Simulation summary

Compound & Theory & Remark & Result \\
\hline
reaction H2* → 2 H* on Si/Ti-terminated C54-TiSi2(131) (axes a < b < c) & rev-vdW-DF2 & this method missed its lab check & activation energy from the adsorbed reactant 0.43 eV; transition-state energy referenced to the vapor-phase reactant 0.05 eV \\
elementary step SiHOCH$_3$* → SiOCH$_3$* + H* on the Si-terminated (210) surface of HfSi (cell with b < c < a) & optB88-vdW//rev-vdW-DF2 & the same calculation in rev-vdW-DF2 missed its lab check & activation energy from the adsorbed reactant 0.53 eV \\
*CH$_2$C(CH$_2$)OH → *CH$_2$C(CH$_2$)O + *H over Cu(111) & r²SCAN+rVV10//rev-vdW-DF2 & the same calculation in rev-vdW-DF2 missed its lab check & activation energy from the adsorbed reactant 0.88 eV \\
cleavage of SiH$_3$CH$_3$* into CH$_3$* and SiH$_3$* on MnP-type RhSi(011) terminated by Si (axis convention b < a < c) & rev-vdW-DF2 & this method missed its lab check & activation energy from the adsorbed reactant 1.88 eV; transition-state energy referenced to the vapor-phase reactant 1.39 eV \\
elementary step Ta(NH$_3$)Br* → Ta(NH$_3$)* + Br* on the N-terminated (10-11) surface of ε-phase TaN & r²SCAN+rVV10//rev-vdW-DF2 & the same calculation in rev-vdW-DF2 missed its lab check & activation energy from the adsorbed reactant 0.32 eV \\
CHOH* → HCO* + H* on Co/Si-terminated CoSi$_2$(110) & RPBE//rev-vdW-DF2 & - & activation energy from the adsorbed reactant 0.78 eV \\
the reaction CH3NC(CH3)(O)NCH3* → CH3NC(CH3)O* + CH3N* on Ru(10-11) & optB88-vdW//rev-vdW-DF2 & the same calculation in rev-vdW-DF2 missed its lab check & activation energy from the adsorbed reactant 0.51 eV \\
reaction Al(EtCp)Cl2* → AlCl2* + (EtCp)* on Al/Ir-terminated IrAl(110) & RPBE//rev-vdW-DF2 & - & activation energy from the adsorbed reactant 0.58 eV; transition-state energy referenced to the vapor-phase reactant -0.53 eV \\
MoO(OH)Cl$_2$* decomposition to Mo(OH)Cl$_2$* + O* over Mo/N-terminated β-Mo$_2$N(001) & RPBE//rev-vdW-DF2 & the program warned about an electronic state & activation energy from the adsorbed reactant 1.40 eV \\
the reaction SiH3* → SiH2* + H* on Si-terminated TaSi2(10-12) & optB88-vdW//rev-vdW-DF2 & the same calculation in rev-vdW-DF2 missed its lab check & activation energy from the adsorbed reactant 0.34 eV \\
N(CH$_3$)$_3$ loss from AlH(N(CH$_3$)$_3$)* to give AlH* + N(CH$_3$)$_3$* on molybdenum (110) & rev-vdW-DF2 & this method missed its lab check & activation energy from the adsorbed reactant 1.24 eV \\
SiClI* → SiI* + Cl* on Co/Si-terminated CoSi(100) & RPBE//rev-vdW-DF2 & - & activation energy from the adsorbed reactant 0.22 eV \\
Al(CH$_3$)F(ads) → Al(CH$_3$)(ads) + F(ads) on Al-terminated RuAl(100) & rev-vdW-DF2 & this method missed its lab check & activation energy from the adsorbed reactant 0.85 eV \\
decomposition of adsorbed CH$_3$C(CH)O to adsorbed CH$_3$CO and adsorbed CH on the Ir(211) surface & r²SCAN+rVV10//rev-vdW-DF2 & the same calculation in rev-vdW-DF2 missed its lab check & activation energy from the adsorbed reactant 1.05 eV \\
the reaction Rh(CO)* → Rh* + CO* on Rh(111) & optB88-vdW//rev-vdW-DF2 & the same calculation in rev-vdW-DF2 missed its lab check & activation energy from the adsorbed reactant 0.34 eV \\
the reaction Ti(N(CH3)2)Cl2* → Ti(N(CH3)2)Cl* + Cl* on Al-terminated γ-TiAl(110) & RPBE//rev-vdW-DF2 & may include the slab's own magnetism & activation energy from the adsorbed reactant 0.41 eV \\